Q: What does rev-vdW-DF2 give for Ti(N(CH3)2)Cl adsorbed on N/Ti-terminated TiN(100)?
A: The d_min(Ti–N), adsorbate Ti to surface N is 1.88 angstrom, the shortest Ti-Ti bond length at the adsorbate/surface interface is 2.86 angstrom, the d_min(N–Ti), adsorbate N to surface Ti is 2.30 angstrom, the d_min(Cl–Ti), adsorbate Cl to surface Ti is 2.70 angstrom, the Ti–N bond length in the adsorbate is 2.05 angstrom and the C–N bond length in the adsorbate is 1.47 angstrom.